| Compound | Space group | System | Method | Formation energy [eV] |
|---|---|---|---|---|
| Au5Cu | No. 189 | neutral vacancy on the Cu sublattice, 36-atom cell, Cu-rich growth conditions | DFT-r2SCAN | 0.5 |
| Ga3InN8Sc4 | No. 156 | neutral vacancy on the N sublattice (site 8 of 8), 48-atom host supercell, chemical potentials taken from the elemental phases | PET-OMat-S (machine-learned potential) | 2.7 |